ZrMn2 (Fd-3m, no. 227) was studied in r2SCAN, where its cell volume per atom equals 14.9 Å3/atom.